Calculations on Cl2Hg3O2 [I213] with r2SCAN yield a density of 7.12 g/cm³, an energy above competing phases of 88 meV/atom and a cohesive energy of 1.88 eV/atom. In experiments on Cl2Hg3O2 (black monoclinic, P21/c), the density is 8.53 g/cm³.

Calculations on Lu3Al [P-62m] with PBE yield a density of 8.69 g/cm³, an energy above competing phases of 118 meV/atom, a cohesive energy of 4.09 eV/atom and a states at Fermi level of 1.28 per eV per atom.

Calculations on AlB2Sc2 [P63/mmc] with r2SCAN+rVV10 yield a density of 3.23 g/cm³, an energy above competing phases of 109 meV/atom, a cohesive energy of 5.59 eV/atom and a states at Fermi level of 0.67 per eV per atom.

Calculations on BaCd [Pm-3m] with r2SCAN+rVV10 yield a density of 5.61 g/cm³, an energy above competing phases of -24 meV/atom, a cohesive energy of 2.12 eV/atom and a states at Fermi level of 0.69 per eV per atom.

With r2SCAN+rVV10, we obtain for Cl6Ra2Sr [Immm] a density of 4.27 g/cm³, an energy above competing phases of 28 meV/atom and a cohesive energy of 4.39 eV/atom.

With r2SCAN, we obtain for AlReSi [Cmcm] a density of 9.94 g/cm³, an energy above competing phases of 49 meV/atom and a cohesive energy of 5.69 eV/atom.

With r2SCAN, we obtain for Pt3CuB [R3c] a density of 16.34 g/cm³, a cohesive energy of 5.61 eV/atom and a states at Fermi level of 0.389 per eV per atom.

Calculations on D019 Co3Mo [P63/mmc] with r2SCAN yield a density of 9.82 g/cm³, an energy above competing phases of 102 meV/atom, a cohesive energy of 4.85 eV/atom and a states at Fermi level of 0.69 per eV per atom.

With r2SCAN, we obtain for HK2NbO4 [Cc] a density of 3.70 g/cm³, an energy above competing phases of -11 meV/atom and a cohesive energy of 5.01 eV/atom.

With optB86b-vdW, we obtain for orthorhombic FTl [Pbcm] a density of 8.63 g/cm³ and an energy above competing phases of -212 meV/atom. Experiment gives it a density of 8.23 g/cm³ (277 K).

With r2SCAN, we obtain for CuPaCl6 [R-3] a density of 4.06 g/cm³, an energy above competing phases of 4 meV/atom and a cohesive energy of 3.99 eV/atom.

With PBE, we obtain for Bi3LiPt2 [Fmm2] a density of 12.26 g/cm³, an energy above competing phases of 76 meV/atom, a cohesive energy of 3.65 eV/atom and a states at Fermi level of 0.41 per eV per atom.

With r2SCAN, we obtain for AsCa2Ga2 [R-3m] a density of 4.17 g/cm³, a cohesive energy of 3.38 eV/atom and a states at Fermi level of 0.423 per eV per atom.

Calculations on PaPt2B2C [I4/mmm] with r2SCAN yield a density of 14.19 g/cm³, an energy above competing phases of 61 meV/atom, a cohesive energy of 6.91 eV/atom and a states at Fermi level of 0.46 per eV per atom.

With r2SCAN+rVV10, we obtain for Zr2TiN4 [R-3m] a density of 5.88 g/cm³, an energy above competing phases of 229 meV/atom and a cohesive energy of 6.77 eV/atom.

With r2SCAN, we obtain for RuSi2 [Cmce] a density of 6.25 g/cm³, an energy above competing phases of -47 meV/atom and a cohesive energy of 5.78 eV/atom.

With r2SCAN, we obtain for Cl6Cs2InK [C2/m] a density of 3.18 g/cm³, an energy above competing phases of -5 meV/atom and a cohesive energy of 3.24 eV/atom.

Calculations on AgBaP [P63/mmc] with r2SCAN yield a density of 5.84 g/cm³, an energy above competing phases of -64 meV/atom and a cohesive energy of 3.65 eV/atom.

With r2SCAN, we obtain for Ga3Na [I-4m2] a density of 4.28 g/cm³, an energy above competing phases of 68 meV/atom, a cohesive energy of 2.52 eV/atom and a states at Fermi level of 0.00 per eV per atom.

With r2SCAN+rVV10, we obtain for Cs2PdSe2 [Cmc21] a density of 5.37 g/cm³, an energy above competing phases of 34 meV/atom and a cohesive energy of 3.32 eV/atom.

With r2SCAN, we obtain for FO6P2Y [Imma] a density of 2.83 g/cm³ and a cohesive energy of 5.85 eV/atom.

With r2SCAN, we obtain for CuHg3Mg5 [P-31m] a density of 7.50 g/cm³, a cohesive energy of 1.70 eV/atom and a states at Fermi level of 0.319 per eV per atom.

With r2SCAN+rVV10, we obtain for AgBiPbSe3 [P3m1] a density of 8.09 g/cm³, an energy above competing phases of 17 meV/atom and a cohesive energy of 3.25 eV/atom.

Calculations on Cu2Li2NaS3 [P-3m1] with r2SCAN+rVV10 yield a density of 3.19 g/cm³, an energy above competing phases of 87 meV/atom, a cohesive energy of 3.61 eV/atom and a states at Fermi level of 0.30 per eV per atom.